{"compound": "Hf2V3Mo2", "space_group": "C2/m", "method": "PBEsol+DMFT", "maximum long-time d-shell magnetic moment in the paramagnetic phase [μ_B]": 0.712, "largest instantaneous d-electron local moment [μ_B]": 2.041, "mass enhancement m*/m": 1.406}
{"compound": "Zr3VTe8", "space_group": "R-3m", "system": "sheet, 1 layer", "method": "rVV10", "net spin moment [Bohr magnetons per atom]": 0.14}
{"compound": "monoclinic Hf2Ti3Ge4", "space_group": "P2_1/c", "system": "(0 1 0) surface, 13.7 Å thick film", "method": "DFT-HSE06", "remark": "doubtful: it includes the strain energy of another functional's geometry", "surface energy [J m-2]": 2.24}
{"compound": "orthorhombic SrSn2O3", "space_group": "Cmcm", "method": "vdW-DF2", "volume per atom [Å^3/atom]": 20.8}
{"compound": "RbCO2", "space_group": "Pbam", "method": "DFT-r2SCAN", "formation enthalpy [eV atom⁻¹]": -1.69}
{"compound": "Cu3Au-type TaIr3", "method": "DFT (LDA)", "average DOS within approximately ±0.4 eV of the Fermi level [states/eV per atom]": 0.426}
{"compound": "tetragonal Ru4PdSi5", "space_group": "P4/mmm", "system": "(1 1 0) surface, 8.3 Å thick film", "method": "r2SCAN+SOC", "work function [eV]": 4.92}
{"compound": "monoclinic HgZnS2", "space_group": "Pm", "system": "neutral sulfur vacancy defect (site 4 of 6), 24-atom supercell", "method": "DFT-r2SCAN", "calculated widest DOS gap near the Fermi level EF [eV]": 1.315, "calculated energy gap between occupied and unoccupied states [eV]": 1.315}